DFT results

According to r2SCAN, TaW7 (space group Im-3m) has a mean linear thermal expansion (100 K) of 2.9 ppm/K, a mean linear thermal expansion (200 K) of 4.1 ppm/K, a mean linear thermal expansion (300 K) of 4.4 ppm/K, a mean linear thermal expansion (400 K) of 4.5 ppm/K, a mean linear thermal expansion (500 K) of 4.5 ppm/K and a mean linear thermal expansion (700 K) of 4.5 ppm/K.